crystal & symmetry & system & method & remark & mean density of states in a window of roughly ±0.4 eV centred on E$_{F}$ [states/eV per atom] \\
\hline
L12 TiAl$_{3}$ & - & Pd$_\text{Ti}$, substitution level 1/8 & MVS & - & 0.436 \\
YPd$_{5}$Si & P4/mmm, No. 123 & Cu$_\text{Pd}$ (12-fold site), substitution level 1/20 & r2SCAN meta-GGA & - & 0.182 \\
In$_{2}$NAs & Pmc2$_{1}$, No. 26 & Vac$_\text{In}^{0}$ (site 2 of 2), simulation box of 32 atoms & r2SCAN meta-GGA & - & 0.228 \\
TiS & P-6m2, No. 187 & - & HSE06 hybrid DFT & - & 0.129 \\
MgHfAl2 & P4/mmm & - & r2SCAN+rVV10+SOC & - & 0.307 \\
Nb$_{14}$WPt & Cmmm, No. 65 & vanadium at the Nb position (site 3 of 6), substitution level 1/28 & r2SCAN meta-GGA & - & 1.006 \\
Sc$_{4}$Hf$_{3}$TaN$_{8}$ & R-3m, No. 166 & - & r2SCAN meta-GGA & - & 0.251 \\
cubic perovskite BaNbO3 & Pm-3m & - & WC & - & 0.252 \\
Sc$_{2}$BiO$_{2}$ & I4/mmm, No. 139 & As$_\text{Bi}$, substitution level 1/5 & r2SCAN meta-GGA & - & 0.130 \\
Sc$_{5}$Si$_{3}$ & P6$_{3}$/mcm, No. 193 & - & HSE12s & - & 0.462 \\
La$_{2}$IrNi$_{4}$Sb$_{3}$ & P-4m2, No. 115 & Sn$_\text{Sb}$ (4-fold site), 16.7% Sn substitution & DFT-LDA & - & 0.917 \\
PtGaAl$_{4}$ & Fddd, No. 70 & - & DFT-LDA & doubtful & 0.254 \\
La2NiGa10 & I4/mmm & - & DFT (PBEsol) & - & 0.284 \\
SrZn2Al5 & Immm & Tl substituting for Al (7-fold site), 1 in 20 & HSE03 & - & 0.241 \\
Ir$_{3}$Si & I4/mcm, No. 140 & Cd$_\text{Ir}$ (12-fold site), 4.17% Cd substitution & HSE06 hybrid DFT & - & 0.333 \\
HfTiTe$_{4}$ & P-3m1, No. 164 & Vac$_\text{Hf}^{0}$, simulation box of 36 atoms & r2SCAN+D3(BJ) & - & 0.501 \\